Simulation summary

When MgGeO3 (R-3) is measured, a = 4.936, c = 13.76 Å (ilmenite, high-pressure form) and the density is 4.97 g/cm³ (ilmenite). We ran HSE06 on ilmenite-type MgGeO3 (R-3) and found that its lattice parameter a is 4.936 Å, its cell length c is 13.74 Å, its volumetric mass density is 4.981 g/cc, its avg. NN distance rNN is 1.891 Å, its shortest Ge nearest-neighbour distance is 1.859 Å and its first-shell Ge bond distance (max.) is 1.945 Å.
We ran PBEsol on Mo4GaTe4Se4 (F-43m) (+1.5% biaxial strain in the (001) plane, other dimensions held) and found that its avg. NN distance rNN is 2.511 Å, its shortest Te nearest-neighbour distance is 2.566 Å and its first-shell Te bond distance (max.) is 2.566 Å.
We ran HSE06 on InSb4S7 (#164) (remark: doubtful: it includes the strain energy of another functional's geometry) and found that its ΔEf is -0.2 eV/atom.
We ran HSE06 on Al2Te3 (I41md) and found that its conduction-band effective mass is 0.36 m_0.
Experimentally, unstrained CoPt (L1_0, P4/mmm) has a magnetic anisotropy constant of 4.9 MJ/m³ (298 K). We ran LDA on CoPt (P-3m1) (-0.5% biaxial strain in the (0001) plane) (remark: doubtful) and found that its magnetocrystalline anisotropy per atom (positive favours an easy axis over an easy plane) is 0.128 meV per atom and its uniaxial magnetocrystalline anisotropy constant Ku (positive for easy axis) is 1.584 MJ/m³.
When SnZr2S6 (#164) (biaxial ε∥ = -1.2%, (0001) plane) is calculated with r2SCAN+D3(BJ), the mh* (harmonic average over directions) is 0.862 m_0, the strain energy is 3.650 meV per atom and the average in-plane stress (tensile positive) is -2.108 GPa.
When InAu3Mg4 (#123) is calculated with PET-OMat-S (machine-learned potential), the bulk modulus B0 is 69 GPa.
When SnHgSe (#129) is calculated with PBEsol, the volumetric mass density is 8.478 g/cc, the avg. NN distance rNN is 2.888 Å, the lattice parameter a is 4.189 Å, the cell length c is 8.891 Å and the mean bond length between the Sn site and its 6 nearest neighbours is 2.955 Å.